First-principles data

Calculations on the point defect Ru_Si in NiSi2 [Fm-3m] with PBEsol on r²SCAN geometries (remark: not checked against measurements) yield a Ru impurity formation energy, referenced to bulk Ru and bulk Si of 0.07 eV.
Calculations on the point defect Cd_Zr in ZrN [Fm-3m] with DFT-r2SCAN (remark: not checked against measurements) yield a Cd impurity formation energy, referenced to bulk Cd and bulk Zr of 4.58 eV.
Calculations on the point defect Mg_Al in ScAl [Pm-3m] (rich limits set by the pure elements or spontaneous vacancies, ignoring other compounds) with RPBE on r²SCAN geometries (remark: not checked against measurements) yield a solution energy of Mg under Sc-rich conditions, relative to bulk Mg of -0.36 eV and a solution energy of Mg under Al-rich conditions, relative to bulk Mg of 0.51 eV.
With optB86b-vdW on r²SCAN geometries, we obtain for Mg on Ti's site in TiB2 [P6/mmm] (rich limits set by the pure elements or spontaneous vacancies, ignoring other compounds) (remark: not checked against measurements; may not be converged with the cell's size) a solution energy of Mg under Ti-rich conditions, relative to bulk Mg of 3.14 eV and a solution energy of Mg under B-rich conditions, relative to bulk Mg of -0.15 eV.
With DFT-r2SCAN, we obtain for Bi on Cu's site in Cu [Fm-3m] (remark: not checked against measurements) a dissolution energy of Bi, referenced to bulk Bi of 1.94 eV.
Calculations on the point defect Be_Ru in RuTi [Pm-3m] (rich limits set by the pure elements or spontaneous vacancies, ignoring other compounds) with PBEsol on r²SCAN geometries (remark: not checked against measurements) yield a solution energy of Be under Ru-rich conditions, relative to bulk Be of 1.44 eV and a solution energy of Be under Ti-rich conditions, relative to bulk Be of -0.07 eV.
With DFT-r2SCAN, we obtain for a surplus Ir atom in BPSG with three B and two P atoms per 14 Si atoms (charge +1, Fermi level at mid-gap, mean over cells' lowest sites) (remark: not checked against measurements; the glass is a bond-switching model) a dissolution energy relative to bulk Ir of 5.17 eV and a formation energy with μ_Ir set to the energy of an isolated Ir atom of -1.93 eV.
With RPBE on r²SCAN geometries, we obtain for gallium interstitial in amorphous W4N (relaxed from the largest voids, mean over sites) (remark: not checked against measurements; a learned potential made the glass; the glass settled further at some sites) a dissolution energy relative to bulk Ga of 0.83 eV.